{"formula": "CuInSn", "sg": "R-3m", "xc": "DFT-PBEsol", "remark": "without LO-TO splitting", "ω_max(Γ) [cm⁻¹]": 160}
{"formula": "GaLaNi2", "sg": "P6_3/mmc", "xc": "PET-OMat-S (machine-learned potential)", "remark": "without LO-TO splitting", "ω_max(Γ) [cm⁻¹]": 234}
{"formula": "In2MoO8Sn", "sg": "Cmmm", "xc": "PET-MAD-S 1.6 (machine-learned potential)", "remark": "without LO-TO splitting", "ω_max(Γ) [cm⁻¹]": 806}
{"formula": "CoScSi2Ti", "sg": "C2/m", "xc": "MACE-MPA-0 (machine-learned potential)", "remark": "without LO-TO splitting", "ω_max(Γ) [cm⁻¹]": 438}
{"formula": "W2SeTe3", "sg": "Pm", "xc": "rVV10", "remark": "without LO-TO splitting", "ω_max(Γ) [cm⁻¹]": 262}
{"formula": "Ti4Pt5Zn", "sg": "P4/mmm", "xc": "DFT-PBEsol", "remark": "without LO-TO splitting", "ω_max(Γ) [cm⁻¹]": 297}
{"formula": "AuBaNiSn2", "sg": "P4/nmm", "xc": "DFT-PBEsol", "remark": "without LO-TO splitting", "ω_max(Γ) [cm⁻¹]": 198}
{"formula": "AsBaGePd2", "sg": "I4/mmm", "xc": "PET-OMAD-S (machine-learned potential)", "remark": "without LO-TO splitting", "ω_max(Γ) [cm⁻¹]": 209}